DFT results

Be17Zr2 [R-3m], neutral Be monovacancy (12-fold site), Be-rich case, periodic cell with 38 atoms by GGA-PBEsol -> defect formation energy 2.05 eV
Mo4C3Si [Pmm2], neutral N in an interstitial position, 32-atom simulation cell, with respect to the elemental phases by r²SCAN+SOC (remark: doubtful: it includes the strain energy of another functional's geometry) -> defect formation energy 1.74 eV
Zr6CoSn2 [P-62m], neutral Sn vacancy, 27-atom cell, from the pure elements by GGA-PBEsol -> defect formation energy 3.45 eV
InGa5AsSb5 [P2], neutral Ga vacancy (site 1 of 3), 24-atom cell, from the pure elements by MACE-MPA-0 (machine-learned potential) -> defect formation energy 1.44 eV
HfTaSSe3 [P3m1], neutral Ta interstitial, 24-atom cell, from the pure elements by rVV10 -> defect formation energy 0.57 eV
ordered Cd0.5Zn1.5SnO4 [R-3m], neutral Zn-on-Sn antisite, 28-atom simulation cell, with respect to the elemental phases by r²SCAN -> defect formation energy 3.54 eV
In5GaP6 [C222], neutral P monovacancy (next to 1 Ga and 3 In), 24-atom simulation cell, with respect to the elemental phases by MACE-MPA-0+D3(BJ) (machine-learned potential) -> defect formation energy 1.97 eV
Nb2Mn3Rh [P6_3/mmc], neutral Nb-on-Rh antisite, 36-atom simulation cell, with respect to the elemental phases by GGA-PBEsol -> defect formation energy 1.63 eV